Computed values

## La2IrPdP2O2 (P-4m2)
r2SCAN meta-GGA results
EFG tensor eigenvalue V$_{zz}$ for La: 5.98 ×10²¹ V/m²
EFG asymmetry parameter η at the La site: 0.34
La quadrupolar coupling constant C$_{Q}$ (absolute value): 29.8 MHz
highest zero-field quadrupole resonance frequency of the La nuclei: 6.31 MHz
EFG tensor eigenvalue V$_{zz}$ for P: -1.90 ×10²¹ V/m²
EFG asymmetry parameter η at the P site: 0.77

## SbSe$_{2}$ (No. 63)
r2SCAN+rVV10 results
Re(ε) at 633 nm: 8.5
imaginary part of the dielectric constant at a wavelength of 633 nm: 19

## InPt$_{4}$Sc$_{5}$ (No. 123)
r2SCAN meta-GGA results
absorption cross section per unit volume of a small sphere in water from 400 to 700 nm: 26 μm²/μm³
absorption cross section per unit volume of a small sphere in water from 700 to 1350 nm: 7.1 μm²/μm³

## Bi$_{4}$Mg$_{2}$CaSr (No. 107)
r2SCAN+rVV10 results
shortest Mg–Bi distance: 2.96 Å
Bi–Bi nearest-neighbor distance: 3.23 Å
shortest Ca–Bi distance: 3.38 Å
shortest Sr–Bi distance: 3.52 Å

## Rb2MnU3O11 (R-3c)
r2SCAN+U shifted to the HSE06 gap results
optical absorption edge at 1 μm⁻¹ (direct transitions only): 3.09 eV
calculated optical absorption onset relative to E$_{g}$: 0.00 eV
optical absorption edge at 10 μm⁻¹ (direct transitions only): 3.62 eV
linear absorption coefficient (direct transitions, 589 nm): 0.00 per μm
photovoltaic efficiency limit of a 0.5 μm film from direct optical transitions: 3.5 %

## BiFe2Cl8 (C2/m)
r2SCAN+U+rVV10 results
electron mass 10° off the c-axis: 3.2 m_e
m$_{e}$*[010]: 10 m_e
effective mass of electrons at an angle of 10° to the normal of the (100) plane: 27 m_e

## IrNiBa$_{2}$ (No. 160)
r2SCAN+rVV10 results
EFG tensor eigenvalue V$_{zz}$ for Ni: -5.93 ×10²¹ V/m²
EFG asymmetry parameter η at the Ni site: 0.00
Ni quadrupolar coupling constant C$_{Q}$ (absolute value): 23.2 MHz
highest zero-field quadrupole resonance frequency of the Ni nuclei: 11.6 MHz

## BiNdNa$_{2}$S$_{4}$ (No. 10)
r2SCAN meta-GGA results
VB1–VB2 splitting: 0.80 eV

## Zn$_{5}$Pt$_{4}$La$_{2}$ (No. 69)
r2SCAN meta-GGA results
wavelength of the reflectance dip: 520 nm
reflectance R(λ$_{dip}$): 46 %

## Ca2Mg3Zn (R-3m)
r2SCAN meta-GGA results
mean atoms-in-molecules (AIM) charge on Ca: 1.25 e
mean atoms-in-molecules (AIM) charge on Zn: -2.20 e

## Sn$_{2}$Sc$_{6}$Si (No. 189)
r2SCAN meta-GGA results
absorption cross section per unit volume of a small sphere in water from 400 to 700 nm: 16 μm²/μm³
absorption cross section per unit volume of a small sphere in water from 700 to 1350 nm: 4.8 μm²/μm³

## ScMnGa (Imma)
r2SCAN meta-GGA results
n(Ga 4p) per atom summed over filled states: 2.8
gallium 4p band centre (filled states only, Fermi level at zero): -2.87 eV

## Tb4Ni13C4 (Cmmm)
r2SCAN meta-GGA results
average volume per atom: 12.7 Å³/atom

## CoAcRbO$_{4}$ (No. 11)
r2SCAN+U results
shortest Co–O distance: 1.78 Å
shortest Ac–O distance: 2.52 Å
shortest Rb–O distance: 3.02 Å

## Y2FeRhGa4 (Amm2)
r2SCAN meta-GGA results
remark: metallic, and in good metals electrons carry most of the heat
Pugh ratio (K/G): 2.01
longitudinal elastic wave velocity (v$_{l}$): 4.87 km s⁻¹
v$_{t}$: 2.66 km s⁻¹
mean sound velocity v$_{m}$: 2.97 km s⁻¹
Debye temp.: 338 K
minimum lattice thermal conductivity κ$_{min}$: 0.83 W/(m K)

## UPdBa$_{2}$O$_{6}$ (No. 12)
r2SCAN shifted to the HSE06 gap results
optical absorption edge at 1 μm⁻¹ (direct transitions only): 3.03 eV
calculated optical absorption onset relative to E$_{g}$: 0.22 eV
optical absorption edge at 10 μm⁻¹ (direct transitions only): 3.42 eV
linear absorption coefficient (direct transitions, 589 nm): 0.00 per μm
photovoltaic efficiency limit of a 0.5 μm film from direct optical transitions: 4.8 %

## Ba5V2O4S8 (Cmce)
r2SCAN meta-GGA results
mean atoms-in-molecules (AIM) charge on Ba: 1.56 e
mean atoms-in-molecules (AIM) charge on V: 1.94 e
mean atoms-in-molecules (AIM) charge on O: -1.07 e
mean atoms-in-molecules (AIM) charge on S: -0.92 e

## AgGaO$_{5}$Se (No. 15)
r2SCAN meta-GGA results
mean atoms-in-molecules (AIM) charge on Ag: 0.75 e
mean atoms-in-molecules (AIM) charge on Ga: 2.03 e
mean atoms-in-molecules (AIM) charge on Se: 2.95 e
mean atoms-in-molecules (AIM) charge on O: -1.15 e

## Co4Au2Si7 (C2/m)
r2SCAN meta-GGA results
average volume per atom: 13.5 Å³/atom

## ThCeSe$_{2}$ (No. 141)
r2SCAN+rVV10 results
ΔH$_{f}$: -1.93 eV per atom

## Pd$_{3}$RhSr$_{2}$Ge$_{4}$ (No. 115)
r2SCAN meta-GGA results
interband ε$_{2}$ at 3 eV: 5.5
interband ε$_{2}$ at 5 eV: 6.7

## PdMg$_{4}$La (No. 51)
r2SCAN meta-GGA results
11 component of the elastic stiffness tensor in Voigt notation: 66.8 GPa
12 component of the elastic stiffness tensor in Voigt notation: 42.8 GPa
13 component of the elastic stiffness tensor in Voigt notation: 34.8 GPa
22 component of the elastic stiffness tensor in Voigt notation: 59.5 GPa
23 component of the elastic stiffness tensor in Voigt notation: 38.0 GPa
33 component of the elastic stiffness tensor in Voigt notation: 79.7 GPa

## C$_{12}$H$_{13}$Cl$_{3}$N$_{4}$O (No. 2)
r2SCAN+rVV10 results
ΔH$_{f}$: -0.09 eV per atom

## Zn$_{3}$PtPd$_{2}$Mg$_{3}$ (No. 189)
r2SCAN meta-GGA results
mean atoms-in-molecules (AIM) charge on Mg: 1.57 e
mean atoms-in-molecules (AIM) charge on Pd: -1.14 e
mean atoms-in-molecules (AIM) charge on Pt: -2.11 e
mean atoms-in-molecules (AIM) charge on Zn: -0.11 e